Ga-Zn-O in the amorphous phase (Ga:Zn at. ratio 2:1), O atom (bonded to 2 Ga and 2 Zn; 2.98 Å from the defect) at interstitial H (charge -1; as H on metal; nearest metals Ga at 1.6 Å, Ga at 2.1 Å, Ga at 2.9 Å, Zn at 3.1 Å and Zn at 3.2 Å)
functional: HSE06 on r2SCAN geometries
remark: such values missed their lab check; a learned potential made the glass; usually not the lowest form at this charge; includes a lasting rearrangement of the glass; the sign means little, as η is near 1
¹⁷O QCC (C_Q): 4.32 MHz